Simulation summary

Q: What does r²SCAN+rVV10 give for AlCo2Ge2 in P2/m?
A: The net magnetic moment μ is 0.00 μB/atom.

Task: estimate the r²SCAN+rVV10 result for Ge2PbTe3 in Cmc21.
Answer: net magnetic moment μ 0.00 μB/atom

Q: What does DFT (r2SCAN) give for BiInLiNa in P4/nmm?
A: The net magnetic moment μ is 0.00 μB/atom.

Q: What does r²SCAN+rVV10 give for ordered SnSe0.5S0.5 in Pmc21?
A: The net magnetic moment μ is 0.00 μB/atom.

Task: estimate the DFT (r2SCAN) result for CsCu3S2Se in P42/mmc.
Answer: net magnetic moment μ 0.00 μB/atom

Task: estimate the optB86b-vdW result for In2SbTe4 in R-3m.
Answer: net magnetic moment μ 0.00 μB/atom

Q: What does r²SCAN+rVV10 give for MoO9Te3 in R-3?
A: The net magnetic moment μ is 0.00 μB/atom.

Q: What does DFT (r2SCAN) give for rhombohedral double perovskite Ba2BiO6Sb?
A: The net magnetic moment μ is 0.00 μB/atom.

Task: estimate the DFT (r2SCAN) result for AlCa3N in Pm-3m.
Answer: net magnetic moment μ 0.00 μB/atom

Q: What does DFT (r2SCAN) give for GaBP2 in I-42d?
A: The net magnetic moment μ is 0.00 μB/atom.

Q: What does DFT (r2SCAN) give for ordered Hf0.5Zr0.5O2 in P21?
A: The net magnetic moment μ is 0.00 μB/atom.

Q: What does HSEsol give for AgPt2ScSn3Zr2 in Imm2?
A: The net magnetic moment μ is 0.00 μB/atom.

Task: estimate the DFT (r2SCAN) result for PbSnZn10 in I41/amd.
Answer: net magnetic moment μ 0.00 μB/atom

Task: estimate the r²SCAN+rVV10 result for BeCs2GeTe4 in Fddd.
Answer: net magnetic moment μ 0.00 μB/atom

Task: estimate the DFT (r2SCAN) result for Pd2TiO6 in P42/mnm.
Answer: net magnetic moment μ 0.00 μB/atom

Task: estimate the hybrid DFT (HSE06) result for BiClDyNdO4 in P4mm (remark: 4f moments left out).
Answer: net magnetic moment μ 0.00 μB/atom